Calculated properties

* non-crystalline InGaZnO4, Zn atom (bonded to 4 O; 3.67 Å from the defect) at interstitial H (charge -1; as H on metal; nearest metals Zn at 1.7 Å, Ga at 1.7 Å, Zn at 2.7 Å, Ga at 3.2 Å and Ga at 3.2 Å): LAK on r2SCAN geometries (remark: such values missed their lab check; a learned potential made the glass; usually not the lowest form at this charge) quadrupole coupling C_Q of ⁶⁷Zn 35.6 MHz